Computed values

H-containing amorphous SiBCN (8 at.% H, simulated as Si28B24N54C8H10), reaction B-C + HF → B-F + H-C of one molecule with one B-C bond, at one 1.64 Å bond picked for a low product, with the attacked B bonded to 1 N and 2 C, and the leaving C to 2 B and 2 Si at angles of 91°, 117° and 121° to the bond, in the product by r2SCAN+rVV10 (remark: the glass is a bond-switching model; the molecule splits at another bond first) => distance of the departing carbon atom from the attacked boron atom 2.96 Å, B–F distance (attacked atom to the molecule's F) 1.36 Å, separation between the incoming molecule's F and the transferred H 2.41 Å, C(leaving)–H(transferred) distance 1.10 Å